DFT results

With HSE, we obtain for CuAgHgSnSe2Te2 [C2] an Ag2HgSnSe2Te2–Cu2HgSnSe2Te2 mixing energy (Fmm2 endmembers as reference) of 0.048 meV/atom.